DFT-r2SCAN run on spinel Mg2VO4, spins alternating (001) planes finished: lattice constant a = 8.319 Å, density = 3.773 g/cm³, mean distance to the nearest neighbour = 1.891 Å; vs expt.: Mg2VO4 (spinel, Fd-3m): a = 8.386 Å, density = 3.66 g/cm³ (X-ray density)
rVV10 run on B2NAs [P-3m1, No. 164], on the lattice of B2NP (remark: doubtful) finished: mean distance to the nearest neighbour = 1.702 Å, mean distance from the As site to its 3 nearest neighbours = 2.130 Å
DFT-r2SCAN run on HfCo6Ge4Si2 [P-6m2] finished: volume = 12.4 Å³/atom
DFT-r2SCAN run on alpha-Ta2C, -1.2% biaxial strain in the (0001) plane (remark: doubtful) finished: mean Fermi velocity = 4.484 10⁵ m/s
PET-OMat-S (machine-learned potential) run on NiRuAl6 [P-6m2] finished: formation energy = -0.43 eV/atom
DFT-PBEsol run on Fe3PdN [Pm-3m, No. 221], on the lattice of Fe3NiN finished: density of states within about 0.2 eV of the Fermi level = 0.942 states/eV per atom, spin polarisation near the Fermi level = -39.74 %, largest spin moment on one atom = 2.164 μB
DFT-PBEsol run on Ca2ScNbO6 [P4/mmm, No. 123], at 3 GPa finished: change in volume = -1.721 %
DFT-PBEsol run on LaRu2Ge2 [I4/mmm, No. 139], +2% biaxial strain in the (110) plane finished: lowest optical phonon at the zone centre (negative if imaginary) = 95.51 cm⁻¹